Calculated properties

When ScZnGaO4 (R3m) is calculated with GGA-PBEsol (remark: doubtful), the harmonic mean of the directional hole effective masses is 1.368 m_e.

When NaBaZrBiO6 (F-43m) (biaxial ε_∥ = +2.4%, (001) plane) is calculated with DFT-LDA (remark: doubtful), the harmonic mean of the directional hole effective masses is 1.437 m_e.

We ran GGA-PBE on PtHgO2 (P21/c) and found that its harmonic mean of the directional hole effective masses is 0.862 m_e.

When sodium gallate (R-3m) is calculated with GLLB-SC (remark: doubtful), the harmonic mean of the directional hole effective masses is 1.647 m_e.

When ordered Ga1.5Al0.5O3 (Cm) is calculated with PBEsol+D3, the harmonic mean of the directional hole effective masses is 3.323 m_e.

We ran GGA-PBEsol on TiO2 (Fd-3m) (at 4.5 GPa) (remark: doubtful) and found that its harmonic mean of the directional hole effective masses is 1.269 m_e. Experimentally, TiO2 (anatase, I41/amd) at ambient pressure has a hole mass of 0.8 m_e (298 K).

When ordered W0.5Mo0.5S2 (P-6m2) (biaxial ε_∥ = -3%, (0001) plane) is calculated with PBE+D3(BJ), the harmonic mean of the directional hole effective masses is 0.838 m_e, the total energy per atom referenced to zero strain is 31.02 meV per atom and the average in-plane normal stress (+ tensile, − compressive) is -9.864 GPa.

We ran GGA-PBE on a two-dimensional crystal of GeSb2STe3 (+1.5% in-plane uniaxial strain perpendicular to the shortest lattice vector) (remark: doubtful: the k-points may have missed a band edge, or a crossing of bands) and found that its harmonic mean of the directional hole effective masses is 0.244 m_e.

We ran r2SCAN meta-GGA on Na2Zn2O3 (P43212) (biaxial ε_∥ = +1%, (100) plane) and found that its harmonic mean of the directional hole effective masses is 1.007 m_e, its total energy per atom referenced to zero strain is 0.988 meV per atom and its average in-plane normal stress (+ tensile, − compressive) is 1.297 GPa.

We ran GGA-PBE on SrCaHf2O6 (P4/mmm) (remark: doubtful) and found that its harmonic mean of the directional hole effective masses is 1.257 m_e.

We ran GGA-PBE on a two-dimensional crystal of Ge5SiP6 (+1.2% in-plane biaxial strain) and found that its harmonic mean of the directional hole effective masses is 2.716 m_e.

We ran GGA-PBEsol on LiBiHf2O6 (I-42m) (at 4 GPa) (remark: doubtful) and found that its harmonic mean of the directional hole effective masses is 1.201 m_e.